{"formula": "monazite-type CaSO4", "xc": "DD-RSH-CAM", "calculated energy gap [eV]": 10.74}